Computed values

LiCd2GaTe4 (space group No. 121); PBEsol; directionally averaged hole effective mass (harmonic mean): 0.265 mₑ; VRH shear modulus G: 13.41 GPa; Young's modulus (Voigt–Reuss–Hill average): 35.61 GPa; single-crystal elastic constant C11: 45.96 GPa; single-crystal elastic constant C12: 27.02 GPa
Na2HOCl (space group No. 99); MS1 (remark: doubtful); directionally averaged hole effective mass (harmonic mean): 2.090 mₑ
Ba2ScLiO4 (space group No. 123); r2SCAN; directionally averaged hole effective mass (harmonic mean): 0.976 mₑ
Rb2AgZrOF5 (space group No. 107); r2SCAN; directionally averaged hole effective mass (harmonic mean): 1.671 mₑ
HfTi2Fe3Al6 (space group No. 44); PBEsol (remark: doubtful); directionally averaged hole effective mass (harmonic mean): 0.825 mₑ
Cu2InAlTe4 (space group No. 82); r2SCAN; directionally averaged hole effective mass (harmonic mean): 0.227 mₑ
In4S2Te3Se (space group No. 1); PBEsol; directionally averaged hole effective mass (harmonic mean): 0.230 mₑ; maximum zone-centre phonon frequency ω_max of the modelled cell: 324.1 cm^-1; energy relative to the composition-weighted average of In2STe2 and In2SSe2 in their Imm2 forms: 4.063 meV atom⁻¹
NbGaCl6 (space group No. 148); r2SCAN (remark: doubtful); directionally averaged hole effective mass (harmonic mean): 1.556 mₑ
Cs4OBrI (space group No. 107); r2SCAN (remark: doubtful); directionally averaged hole effective mass (harmonic mean): 1.092 mₑ
ScBi3Se4Cl4 (space group No. 8); LDA; directionally averaged hole effective mass (harmonic mean): 1.395 mₑ
CsTlY2Se4 (space group P-6m2); PBEsol; directionally averaged hole effective mass (harmonic mean): 0.559 mₑ; VRH shear modulus G: 23.31 GPa; Young's modulus (Voigt–Reuss–Hill average): 58.89 GPa; single-crystal elastic constant C11: 69.06 GPa; single-crystal elastic constant C12: 25.51 GPa
PbSnSeS (space group No. 12); HSE06 (remark: doubtful: the gap is so narrow that the bands may be inverted); directionally averaged hole effective mass (harmonic mean): 0.077 mₑ